First-principles data

gaseous Cu(OtBu), name: (tert-butoxo)copper; CCSD(T)//ωB97X-D3(BJ) (remark: not checked against measurements); vertical ionization energy 8.39 eV; adiabatic ionization energy 8.22 eV; vertical electron affinity 1.04 eV; adiabatic electron affinity 1.08 eV; anion vertical detachment energy 1.22 eV
reconstructed clean β-Si₃N₄(0001) surface after adsorption of 9.3 HF molecules per nm², in-plane supercell area: 1.50 nm2; r²SCAN+rVV10 (remark: a rebuilt layer, which a real surface needn't reach); mean Bader charge before the modification (surface N bonded to 1 H of the added atoms) -2.34 e; mean Bader charge after the modification (surface N bonded to 1 H of the added atoms) -2.02 e; mean length of the intact back bonds to Si before the modification (surface N bonded to 1 H of the added atoms) 1.734 Å; mean length of the intact back bonds to Si after the modification (surface N bonded to 1 H of the added atoms) 1.703 Å
Ir(acac)3 on the Zn-covered Ir(111) surface (Zn coverage 15.5 nm⁻²), 1.61 nm² cell, acac: acetylacetonate; RPBE//rev-vdW-DF2 (remark: the same calculation in rev-vdW-DF2 missed its lab check on clean surfaces); adsorption energy (negative if bound) 0.24 eV
gaseous ZnEt2(NMe3), name: diethyl(trimethylamine)zinc; binary-encounter-Bethe (BEB) theory on G0W0 levels//ωB97X-D3(BJ) (remark: not checked against measurements); electron-impact ionization rate coefficient (Maxwellian electrons, kT = 2 eV) 8.7e-16 m³/s; electron-impact ionization rate coefficient (Maxwellian electrons, kT = 3 eV) 6.1e-15 m³/s; electron-impact ionization rate coefficient (Maxwellian electrons, kT = 5 eV) 3.7e-14 m³/s; electron-impact ionization rate coefficient (Maxwellian electrons, kT = 10 eV) 1.9e-13 m³/s
a-InGaO (In:Ga = 1:1), O atom (bonded to 2 In and 1 Ga; 2.25 Å from the defect) at an O vacancy (charge +2; the missing O was bonded to 1 In and 2 Ga; nearest metals Ga at 2.1 Å, In at 2.3 Å, Ga at 2.4 Å, Ga at 3.0 Å and In at 3.5 Å); LAK on r²SCAN geometries (remark: such values missed their lab check; a learned potential made the glass); quadrupole coupling C_Q of ¹⁷O 4.70 MHz
I-adsorbed Ru(0001) (θ = 5.3 I/nm², initially adsorbate-free surface), reaction 1/2 I2(g) → I(surface), in-plane supercell area: 0.76 nm2; r²SCAN+rVV10 (remark: this method missed its lab check); mean reaction energy (from zero up to this coverage) -2.80 eV; mean reaction energy (from 4.0 per nm² up to this coverage) -2.84 eV
C in Fd-3m, Be on C's site next to Ge on C's site, in its lowest form at each charge; HSE06 hybrid DFT (remark: the pair may not be bound); lowest principal value of the elastic dipole (positive if it expands the crystal) (charge -2, Fermi level at the valence band top) 39.4 eV; middle principal value of the elastic dipole (positive if it expands the crystal) (charge -2, Fermi level at the valence band top) 43.0 eV; highest principal value of the elastic dipole (positive if it expands the crystal) (charge -2, Fermi level at the valence band top) 43.0 eV
a-GaZnO (Ga:Zn = 1:1), O atom (bonded to 1 Ga and 2 Zn; 2.71 Å from the defect) at an O vacancy with one H 2.2 Å away (charge -1; as H on metal; the missing O was bonded to 2 Ga and 2 Zn; the metals nearest to the vacant site are Ga at 1.4 Å, Ga at 1.6 Å, Zn at 2.1 Å, Zn at 2.6 Å and Zn at 2.7 Å); LAK on r²SCAN geometries (remark: such values missed their lab check; a learned potential made the glass; metals trap two of the electrons); quadrupole coupling C_Q of ¹⁷O 4.54 MHz
hafnium silicate in I4₁/amd, tetragonal, pair made of an O-site vacancy and an interstitial H atom (V(O)–Hᵢ), charge +1, atom: Si with 1 H at 1.52 Å and 3 O at 1.61 Å, 1.5 Å from the defect; r2SCAN meta-GGA (remark: the H fills the vacancy); Bader charge of Si (ground state) 3.09 e; change in the Bader charge of Si (from the perfect crystal) -0.10 e
interstitial H in non-crystalline In-Hf oxide of metal ratio In:Hf = 5:1, mean over samples, Fermi level at the conduction band minimum, against ½H₂; r2SCAN meta-GGA (remark: a learned potential made the glass; not checked against measurements); formation energy at the most stable site (charge +1) -1.16 eV; formation energy at the most stable site (charge -1, counting only the hydride at -1) 1.02 eV
amorphous In-Ga-Zn oxide (In:Ga:Zn = 1:4:1), O atom (bonded to 1 In and 2 Ga at 1.84 to 2.12 Å), defect-free, quenched sample 5; LAK on r²SCAN geometries (remark: such values missed their lab check; a learned potential made the glass); quadrupole coupling C_Q of ¹⁷O 5.32 MHz
surface decomposition of CH₃N(CH₂)CH₂CH₂N* to CH₂N(CH₂)CH₂CH₂N* + H* on the Al termination of Ni₂Al₃(10-11); harmonic transition-state theory on rev-vdW-DF2 (remark: this method missed its lab check on barriers); log10 of the forward rate constant in s⁻¹ (200 °C) -2.8; log10 of the forward rate constant in s⁻¹ (300 °C) -0.1; log10 of the forward rate constant in s⁻¹ (400 °C) 1.9; log10 of the backward rate constant in s⁻¹ (300 °C, per site at unit coverages) -2.7